Relaxed structures from a DFT study of Ir on Mo's site at the 1/2⟨111⟩ 71° mixed dislocation in Mo (Im-3m)

They can include metastable forms and reference structures, such as a clean host or a free molecule. Learned potentials proposed many of the starting structures, and made any amorphous part.

The defect in the dipole's cell (IrMo608), relaxed in PBEsol with the first 414 atoms held:
609
Lattice="37.2058 0 -0.4518 1.2365 31.0146 0.4354 0 0 8.1315" pbc="T T T"
Mo 25.064 1.937 -0.149
Mo 32.927 1.933 -0.083
Mo 28.993 4.07 -0.117
Mo 36.82 4.25 -0.085
Mo 21.181 4.267 -0.144
Mo 25.13 6.333 -0.12
Mo 32.86 6.316 -0.112
Mo 17.371 6.608 -0.111
Mo 28.992 8.49 -0.117
Mo 36.648 8.634 -0.127
Mo 21.357 8.67 -0.1
Mo 32.789 10.741 -0.128
Mo 25.204 10.775 -0.101
Mo 21.506 13.174 -0.055
Mo 13.905 9.036 0.001
Mo 17.725 11.089 -0.047
Mo 14.124 13.567 0.037
Mo 17.855 15.637 0.018
Mo 10.41 11.468 0.111
Mo 10.399 15.875 0.106
Mo 6.924 9.01 0.228
Mo 6.688 13.537 0.182
Mo 22.271 30.952 0.219
Mo 3.434 6.584 0.337
Mo 3.089 11.046 0.273
Mo 3.693 2.279 0.429
Mo 7.634 4.643 0.438
Mo 38.205 30.953 0.424
Mo 7.77 0.3 0.521
Mo 15.705 0.194 0.643
Mo 11.747 2.535 0.604
Mo 19.779 2.158 0.719
Mo 15.888 4.507 0.737
Mo 11.963 6.821 0.708
Mo 27.685 1.873 0.775
Mo 35.569 2.031 0.842
Mo 31.592 4.093 0.797
Mo 23.794 4.17 0.767
Mo 27.705 6.286 0.785
Mo 35.445 6.386 0.794
Mo 19.969 6.503 0.786
Mo 31.546 8.502 0.784
Mo 23.896 8.584 0.795
Mo 16.336 8.886 0.841
Mo 27.727 10.72 0.792
Mo 35.31 10.815 0.764
Mo 20.198 10.967 0.831
Mo 23.987 13.062 0.827
Mo 16.582 13.432 0.902
Mo 20.321 15.509 0.894
Mo 5.072 28.987 0.946
Mo 9.275 9.206 1.041
Mo 12.848 11.391 0.952
Mo 9.16 13.642 1.036
Mo 12.898 15.846 0.98
Mo 16.654 17.957 0.961
Mo 9.136 18.08 1.014
Mo 20.443 20.052 0.958
Mo 5.331 20.204 1.024
Mo 12.914 20.298 0.997
Mo 16.745 22.435 0.993
Mo 9.094 22.517 1.004
Mo 20.672 24.516 1.003
Mo 5.196 24.632 0.994
Mo 12.935 24.733 1.003
Mo 16.847 26.849 1.021
Mo 9.049 26.926 0.991
Mo 12.955 29.146 1.013
Mo 5.542 11.198 1.137
Mo 5.418 15.718 1.07
Mo 20.862 28.861 1.069
Mo 24.936 30.825 1.146
Mo 6.079 6.699 1.244
Mo 1.978 8.735 1.219
Mo 1.771 13.242 1.159
Mo 2.253 4.361 1.279
Mo 2.436 0.066 1.365
Mo 6.379 2.417 1.367
Mo 10.411 0.344 1.469
Mo 10.405 4.759 1.465
Mo 18.37 0.067 1.57
Mo 22.428 2.039 1.639
Mo 14.434 2.425 1.569
Mo 30.302 1.872 1.702
Mo 26.396 4.1 1.68
Mo 34.199 4.157 1.712
Mo 18.549 4.379 1.656
Mo 30.28 6.28 1.691
Mo 22.553 6.41 1.687
Mo 14.726 6.717 1.691
Mo 26.442 8.519 1.693
Mo 34.1 8.553 1.686
Mo 18.83 8.77 1.719
Mo 30.258 10.707 1.687
Mo 22.694 10.862 1.719
Mo 15.277 11.234 1.798
Mo 19.039 13.299 1.776
Mo 19.135 17.845 1.843
Mo 11.562 9.219 1.891
Mo 11.65 13.653 1.893
Mo 7.902 15.827 1.942
Mo 15.384 15.757 1.855
Mo 11.649 18.09 1.903
Mo 15.437 20.244 1.889
Mo 7.852 20.278 1.916
Mo 19.283 22.349 1.888
Mo 11.648 22.529 1.905
Mo 7.78 24.703 1.9
Mo 15.511 24.686 1.909
Mo 19.46 26.752 1.932
Mo 11.648 26.949 1.905
Mo 7.714 29.086 1.871
Mo 15.577 29.082 1.937
Mo 7.973 11.368 1.982
Mo 4.231 13.387 2.03
Mo 0.83 6.478 2.149
Mo 4.482 8.855 2.097
Mo 0.609 10.919 2.105
Mo 1.02 2.149 2.216
Mo 4.919 4.491 2.198
Mo 8.834 6.815 2.218
Mo 5.109 0.192 2.293
Mo 9.07 2.532 2.331
Mo 13.05 0.301 2.416
Mo 17.114 2.289 2.507
Mo 13.177 4.653 2.495
Mo 25.064 1.937 2.562
Mo 32.927 1.933 2.628
Mo 28.993 4.07 2.593
Mo 36.82 4.25 2.625
Mo 21.181 4.267 2.567
Mo 25.13 6.333 2.59
Mo 32.86 6.316 2.599
Mo 17.371 6.608 2.6
Mo 28.992 8.49 2.594
Mo 36.648 8.634 2.584
Mo 21.357 8.67 2.61
Mo 32.789 10.741 2.583
Mo 25.204 10.775 2.61
Mo 13.905 9.036 2.712
Mo 17.725 11.089 2.663
Mo 21.506 13.174 2.656
Mo 14.124 13.567 2.748
Mo 17.855 15.637 2.729
Mo 10.41 11.467 2.822
Mo 10.399 15.875 2.816
Mo 6.629 18.014 2.839
Mo 14.158 18.044 2.789
Mo 17.947 20.157 2.78
Mo 10.383 20.311 2.812
Mo 6.541 22.465 2.813
Mo 14.199 22.5 2.805
Mo 18.088 24.609 2.811
Mo 10.36 24.739 2.807
Mo 6.441 26.862 2.786
Mo 14.244 26.919 2.819
Mo 10.339 29.147 2.796
Mo 6.924 9.01 2.939
Mo 6.688 13.537 2.893
Mo 18.212 28.98 2.86
Mo 22.271 30.952 2.93
Mo 3.434 6.584 3.047
Mo 3.089 11.046 2.983
Mo 3.693 2.279 3.139
Mo 7.634 4.643 3.148
Mo 38.205 30.953 3.135
Mo 7.77 0.3 3.232
Mo 11.747 2.535 3.315
Mo 15.705 0.194 3.353
Mo 19.779 2.158 3.43
Mo 15.888 4.507 3.448
Mo 11.963 6.821 3.419
Mo 27.685 1.873 3.485
Mo 31.592 4.093 3.508
Mo 23.794 4.17 3.477
Mo 27.705 6.286 3.495
Mo 35.445 6.386 3.505
Mo 19.969 6.503 3.497
Mo 31.546 8.502 3.495
Mo 23.896 8.584 3.505
Mo 27.727 10.72 3.502
Mo 35.31 10.815 3.475
Mo 20.198 10.967 3.542
Mo 23.987 13.062 3.537
Mo 35.569 2.031 3.553
Mo 16.336 8.886 3.552
Mo 16.582 13.432 3.612
Mo 20.321 15.509 3.605
Mo 12.848 11.391 3.662
Mo 9.16 13.642 3.746
Mo 12.898 15.846 3.691
Mo 16.654 17.957 3.672
Mo 9.136 18.08 3.725
Mo 20.443 20.052 3.668
Mo 5.331 20.204 3.735
Mo 12.914 20.298 3.707
Mo 16.745 22.435 3.704
Mo 9.094 22.517 3.714
Mo 20.672 24.516 3.713
Mo 5.196 24.632 3.704
Mo 12.935 24.733 3.714
Mo 16.847 26.849 3.732
Mo 9.049 26.926 3.701
Mo 5.072 28.987 3.657
Mo 12.955 29.146 3.724
Mo 9.274 9.205 3.752
Mo 5.542 11.198 3.848
Mo 5.418 15.718 3.78
Mo 20.862 28.861 3.78
Mo 1.978 8.735 3.929
Mo 1.771 13.242 3.869
Mo 24.936 30.825 3.857
Mo 2.253 4.361 3.99
Mo 6.079 6.699 3.954
Mo 2.436 0.066 4.075
Mo 6.379 2.417 4.078
Mo 10.411 0.344 4.179
Mo 10.405 4.759 4.176
Mo 18.37 0.067 4.28
Mo 22.428 2.039 4.349
Mo 14.434 2.425 4.279
Mo 30.302 1.872 4.413
Mo 26.396 4.1 4.39
Mo 34.199 4.157 4.423
Mo 18.549 4.379 4.367
Mo 30.28 6.28 4.402
Mo 22.553 6.41 4.398
Mo 14.726 6.717 4.402
Mo 26.442 8.519 4.404
Mo 34.1 8.553 4.396
Mo 18.83 8.77 4.429
Mo 30.258 10.707 4.397
Mo 22.694 10.862 4.429
Mo 15.277 11.234 4.509
Mo 19.039 13.299 4.487
Mo 11.562 9.219 4.602
Mo 11.65 13.653 4.603
Mo 15.384 15.757 4.565
Mo 19.135 17.845 4.553
Mo 11.649 18.09 4.613
Mo 15.437 20.244 4.6
Mo 7.852 20.278 4.627
Mo 19.283 22.349 4.599
Mo 11.648 22.529 4.616
Mo 7.78 24.703 4.61
Mo 15.511 24.686 4.619
Mo 19.46 26.752 4.642
Mo 11.648 26.949 4.616
Mo 7.714 29.086 4.581
Mo 15.577 29.082 4.647
Mo 7.973 11.368 4.693
Mo 4.231 13.387 4.741
Mo 7.902 15.827 4.653
Mo 4.482 8.855 4.808
Mo 0.609 10.919 4.816
Mo 1.02 2.149 4.926
Mo 4.919 4.491 4.909
Mo 0.83 6.478 4.86
Mo 8.834 6.815 4.928
Mo 5.109 0.192 5.004
Mo 9.07 2.532 5.041
Mo 13.05 0.301 5.126
Mo 17.114 2.289 5.218
Mo 13.177 4.653 5.205
Mo 25.064 1.937 5.272
Mo 32.927 1.933 5.338
Mo 28.993 4.07 5.304
Mo 36.82 4.25 5.336
Mo 21.181 4.267 5.277
Mo 25.13 6.333 5.301
Mo 32.86 6.316 5.309
Mo 17.371 6.608 5.31
Mo 28.992 8.49 5.304
Mo 36.648 8.634 5.294
Mo 21.357 8.67 5.321
Mo 32.788 10.741 5.293
Mo 25.204 10.775 5.32
Mo 13.905 9.036 5.422
Mo 17.725 11.089 5.374
Mo 21.506 13.174 5.366
Mo 17.855 15.637 5.439
Mo 10.41 11.467 5.532
Mo 14.124 13.567 5.459
Mo 10.399 15.875 5.527
Mo 14.158 18.044 5.5
Mo 17.947 20.157 5.49
Mo 10.383 20.311 5.522
Mo 6.541 22.465 5.524
Mo 14.199 22.5 5.516
Mo 18.088 24.609 5.522
Mo 10.36 24.739 5.518
Mo 6.441 26.862 5.497
Mo 14.244 26.919 5.529
Mo 10.339 29.147 5.507
Mo 6.924 9.01 5.649
Mo 6.688 13.537 5.603
Mo 6.629 18.014 5.55
Mo 18.212 28.98 5.57
Mo 22.271 30.952 5.64
Mo 3.089 11.046 5.694
Mo 3.693 2.279 5.85
Mo 3.434 6.584 5.758
Mo 38.205 30.953 5.845
Mo 7.77 0.3 5.942
Mo 7.634 4.642 5.859
Mo 11.747 2.535 6.025
Mo 15.705 0.194 6.064
Mo 19.779 2.158 6.14
Mo 11.963 6.821 6.129
Mo 27.685 1.873 6.196
Mo 31.592 4.093 6.218
Mo 23.794 4.17 6.188
Mo 15.888 4.507 6.158
Mo 27.705 6.286 6.206
Mo 35.445 6.386 6.215
Mo 19.969 6.503 6.207
Mo 31.546 8.502 6.205
Mo 23.896 8.584 6.216
Mo 27.727 10.72 6.213
Mo 35.31 10.815 6.185
Mo 23.987 13.062 6.248
Mo 35.569 2.031 6.263
Mo 16.336 8.886 6.262
Mo 20.198 10.967 6.252
Mo 16.582 13.432 6.323
Mo 20.321 15.509 6.315
Mo 12.848 11.39 6.373
Mo 12.898 15.846 6.401
Mo 16.654 17.957 6.382
Mo 9.136 18.08 6.435
Mo 20.443 20.052 6.379
Mo 5.331 20.204 6.445
Mo 12.914 20.298 6.418
Mo 16.745 22.435 6.415
Mo 9.094 22.517 6.425
Mo 20.672 24.516 6.424
Mo 5.196 24.632 6.415
Mo 12.935 24.733 6.424
Mo 16.847 26.849 6.442
Mo 9.049 26.926 6.412
Mo 5.072 28.987 6.367
Mo 12.955 29.146 6.434
Mo 9.274 9.206 6.463
Mo 9.16 13.642 6.457
Mo 5.418 15.718 6.491
Mo 20.862 28.861 6.49
Mo 1.978 8.735 6.64
Mo 5.542 11.198 6.558
Mo 1.771 13.242 6.58
Mo 24.936 30.826 6.567
Mo 2.253 4.361 6.7
Mo 6.079 6.699 6.665
Mo 2.436 0.066 6.786
Mo 6.379 2.417 6.789
Mo 10.411 0.344 6.89
Mo 10.405 4.758 6.887
Mo 18.37 0.067 6.991
Mo 14.434 2.425 6.99
Mo 30.302 1.872 7.124
Mo 22.428 2.039 7.06
Mo 26.396 4.1 7.101
Mo 34.199 4.157 7.134
Mo 18.549 4.379 7.078
Mo 30.28 6.28 7.113
Mo 22.553 6.41 7.109
Mo 14.726 6.717 7.113
Mo 26.442 8.519 7.115
Mo 34.1 8.553 7.107
Mo 18.83 8.77 7.14
Mo 30.258 10.707 7.108
Mo 22.694 10.862 7.14
Mo 15.277 11.234 7.22
Mo 19.039 13.299 7.198
Mo 11.562 9.219 7.313
Mo 11.65 13.653 7.314
Mo 15.384 15.757 7.276
Mo 19.135 17.845 7.264
Mo 11.649 18.09 7.324
Mo 15.437 20.244 7.311
Mo 7.852 20.278 7.338
Mo 19.283 22.349 7.31
Mo 11.648 22.529 7.327
Mo 7.78 24.703 7.321
Mo 15.511 24.686 7.33
Mo 11.648 26.949 7.327
Mo 7.714 29.086 7.292
Mo 7.973 11.368 7.404
Mo 7.902 15.827 7.364
Mo 19.46 26.752 7.353
Mo 15.577 29.082 7.358
Mo 4.482 8.855 7.519
Mo 0.609 10.919 7.527
Mo 4.231 13.387 7.452
Mo 1.02 2.149 7.637
Mo 4.919 4.491 7.62
Mo 0.83 6.478 7.571
Mo 8.834 6.815 7.639
Mo 5.109 0.192 7.715
Mo 13.05 0.301 7.837
Mo 9.07 2.532 7.752
Mo 17.114 2.289 7.929
Mo 13.177 4.653 7.916
Mo 14.158 18.044 8.211
Mo 17.947 20.157 8.201
Mo 10.383 20.311 8.233
Mo 6.541 22.465 8.235
Mo 14.199 22.5 8.227
Mo 18.088 24.609 8.233
Mo 10.36 24.739 8.229
Mo 6.441 26.862 8.208
Mo 14.244 26.919 8.24
Mo 10.339 29.147 8.218
Mo 6.629 18.014 8.261
Mo 18.212 28.98 8.281
Mo 36.503 13.109 -0.168
Mo 32.738 15.19 -0.15
Mo 28.991 12.931 -0.113
Mo 25.259 15.268 -0.064
Mo 28.994 17.375 -0.097
Mo 21.606 17.722 0.013
Mo 25.375 19.796 -0.006
Mo 21.815 22.248 0.07
Mo 25.894 24.309 0.089
Mo 22.089 26.641 0.131
Mo 2.951 15.579 0.202
Mo 26.201 28.6 0.214
Mo 30.208 26.253 0.302
Mo 30.231 30.674 0.315
Mo 34.253 28.591 0.415
Mo 34.545 24.302 0.55
Mo 35.224 15.295 0.724
Mo 35.109 19.813 0.667
Mo 31.503 12.94 0.776
Mo 27.743 15.178 0.811
Mo 31.484 17.376 0.76
Mo 27.813 19.656 0.838
Ir 31.429 21.749 0.769
Mo 24.065 17.593 0.889
Mo 24.313 22.136 0.948
Mo 1.463 22.284 1.027
Mo 24.744 26.518 1.047
Mo 1.176 26.656 0.962
Mo 1.668 17.773 1.086
Mo 28.595 24.215 1.059
Mo 28.888 28.485 1.174
Mo 32.974 26.336 1.325
Mo 32.869 30.713 1.263
Mo 36.941 28.734 1.359
Mo 37.56 19.968 1.525
Mo 37.204 24.436 1.457
Mo 37.693 15.435 1.592
Mo 33.956 17.477 1.615
Mo 33.782 22.01 1.614
Mo 26.483 12.978 1.711
Mo 34.011 13.004 1.662
Mo 30.241 15.147 1.687
Mo 30.232 19.535 1.7
Mo 22.788 15.384 1.772
Mo 26.523 17.465 1.754
Mo 22.922 19.932 1.837
Mo 26.76 21.997 1.79
Mo 3.993 22.385 1.917
Mo 23.265 24.411 1.898
Mo 3.819 26.769 1.875
Mo 4.139 17.907 1.961
Mo 27.445 26.378 1.994
Mo 23.523 28.733 1.99
Mo 27.591 30.719 2.079
Mo 31.754 24.128 2.217
Mo 31.562 28.475 2.155
Mo 35.529 30.821 2.204
Mo 35.707 26.517 2.298
Mo 36.185 22.158 2.425
Mo 36.503 13.109 2.543
Mo 36.414 17.627 2.476
Mo 32.674 19.654 2.513
Mo 28.99 12.931 2.598
Mo 32.739 15.192 2.562
Mo 25.258 15.267 2.647
Mo 28.988 17.361 2.618
Mo 29.14 21.819 2.573
Mo 21.605 17.722 2.723
Mo 25.377 19.796 2.703
Mo 2.412 28.868 2.735
Mo 21.813 22.248 2.781
Mo 25.897 24.306 2.805
Mo 2.604 24.542 2.806
Mo 22.089 26.641 2.842
Mo 2.952 15.579 2.913
Mo 2.83 20.099 2.851
Mo 26.203 28.598 2.926
Mo 30.218 26.244 3.005
Mo 30.231 30.673 3.025
Mo 34.249 28.587 3.122
Mo 34.545 24.32 3.263
Mo 35.224 15.297 3.434
Mo 35.108 19.811 3.375
Mo 31.503 12.939 3.486
Mo 27.743 15.179 3.523
Mo 31.482 17.377 3.471
Mo 27.808 19.647 3.549
Mo 31.406 21.789 3.484
Mo 24.066 17.593 3.6
Mo 24.311 22.136 3.659
Mo 1.458 22.284 3.741
Mo 1.176 26.654 3.674
Mo 1.667 17.774 3.797
Mo 28.643 24.19 3.759
Mo 24.743 26.517 3.758
Mo 28.889 28.486 3.884
Mo 32.977 26.352 4.035
Mo 32.868 30.714 3.972
Mo 36.942 28.734 4.068
Mo 37.557 19.97 4.236
Mo 37.201 24.434 4.171
Mo 37.693 15.435 4.302
Mo 33.952 17.484 4.321
Mo 33.728 21.992 4.306
Mo 26.483 12.979 4.422
Mo 34.01 13.004 4.372
Mo 30.24 15.147 4.399
Mo 30.244 19.562 4.401
Mo 22.788 15.385 4.482
Mo 26.524 17.463 4.467
Mo 22.922 19.933 4.547
Mo 26.762 21.996 4.491
Mo 3.994 22.385 4.628
Mo 23.265 24.411 4.609
Mo 3.819 26.769 4.585
Mo 4.139 17.907 4.671
Mo 27.454 26.37 4.7
Mo 23.524 28.733 4.701
Mo 27.59 30.72 4.79
Mo 31.761 24.206 4.94
Mo 31.564 28.478 4.867
Mo 35.527 30.82 4.915
Mo 35.709 26.517 5.011
Mo 36.154 22.16 5.137
Mo 36.415 17.624 5.186
Mo 32.676 19.644 5.241
Mo 28.991 12.932 5.309
Mo 36.503 13.109 5.253
Mo 32.74 15.188 5.27
Mo 28.998 17.382 5.329
Mo 29.11 21.802 5.306
Mo 25.258 15.267 5.357
Mo 21.606 17.722 5.434
Mo 25.376 19.798 5.414
Mo 2.411 28.868 5.446
Mo 21.811 22.248 5.491
Mo 25.904 24.304 5.513
Mo 2.603 24.541 5.517
Mo 2.951 15.58 5.623
Mo 2.829 20.099 5.561
Mo 22.09 26.641 5.552
Mo 26.203 28.599 5.635
Mo 30.213 26.265 5.715
Mo 30.231 30.673 5.736
Mo 34.251 28.587 5.834
Mo 34.536 24.308 5.973
Mo 35.223 15.298 6.143
Mo 35.106 19.814 6.086
Mo 31.504 12.94 6.197
Mo 27.743 15.18 6.232
Mo 31.483 17.381 6.185
Mo 31.384 21.828 6.183
Mo 24.065 17.593 6.31
Mo 27.807 19.652 6.268
Mo 24.317 22.138 6.368
Mo 1.461 22.284 6.449
Mo 1.176 26.655 6.384
Mo 1.667 17.774 6.507
Mo 28.659 24.199 6.468
Mo 24.746 26.517 6.466
Mo 28.888 28.486 6.594
Mo 32.87 30.715 6.684
Mo 32.99 26.357 6.756
Mo 36.941 28.734 6.78
Mo 37.556 19.97 6.945
Mo 37.198 24.433 6.879
Mo 37.693 15.434 7.013
Mo 33.965 17.462 7.031
Mo 33.706 21.99 7.043
Mo 26.483 12.978 7.132
Mo 34.011 13.003 7.083
Mo 30.241 15.148 7.107
Mo 30.246 19.575 7.124
Mo 22.787 15.384 7.192
Mo 26.524 17.465 7.177
Mo 26.755 21.998 7.21
Mo 22.922 19.933 7.257
Mo 3.994 22.385 7.338
Mo 23.264 24.412 7.32
Mo 3.819 26.769 7.296
Mo 4.14 17.907 7.382
Mo 27.449 26.378 7.408
Mo 23.523 28.733 7.411
Mo 27.591 30.72 7.501
Mo 31.672 24.195 7.635
Mo 31.565 28.478 7.577
Mo 35.528 30.821 7.625
Mo 35.707 26.516 7.721
Mo 36.167 22.157 7.838
Mo 36.415 17.628 7.898
Mo 32.691 19.629 7.937
Mo 29.1 21.865 8.024
Mo 2.603 24.542 8.226
Mo 2.412 28.868 8.156
Mo 2.829 20.099 8.271
